* ScHfPd₆ (#194): r2SCAN DOS near E_F (about ±0.4 eV) 0.421 states/eV per atom
* La₂Pd₄GeAs₃ (#115), neutral palladium-site vacancy (V_Pd) (site 3 of 3), 30 atoms per supercell: rev-vdW-DF2 DOS near E_F (about ±0.4 eV) 0.452 states/eV per atom
* Mg₁₅Sc (#187): PBEsol DOS near E_F (about ±0.4 eV) 0.498 states/eV per atom
* W₃Ge (#223), neutral interstitial carbon (Cᵢ), 32 atoms per supercell: rev-vdW-DF2 DOS near E_F (about ±0.4 eV) 0.480 states/eV per atom
* Y2ScGaN (P4/mmm), neutral Ga vacancy, 30-atom cell: SCAN+rVV10 DOS near E_F (about ±0.4 eV) 0.650 states/eV per atom
* K3Ta2PbO9 (P-3m1), potassium-site rubidium (site 1 of 2), 1 of 6 replaced: HSE12 DOS near E_F (about ±0.4 eV) 0.363 states/eV per atom
* Ba₄Sc₂TaSnO₁₂ (#139): PBEsol DOS near E_F (about ±0.4 eV) 0.521 states/eV per atom, arithmetic mean of the Voigt and Reuss shear moduli 85.84 GPa, Young's modulus (Voigt–Reuss–Hill average) 215.5 GPa, maximum phonon frequency at Γ (simulation cell) 785.8 cm^-1, energy of mixing ΔE_mix (reference states: Ba₂ScSnO₆ and Ba₂ScTaO₆, both in space group P4/mmm) -17.34 meV atom⁻¹, Hill-averaged Poisson ratio 0.255
* ordered Sn₀.₃Ge₀.₃Si₀.₄ (#8), phosphorus substitutional on germanium (P_Ge) (next to 1 Ge, 1 Si and 2 Sn), 1/9 substitution: PBEsol DOS near E_F (about ±0.4 eV) 0.222 states/eV per atom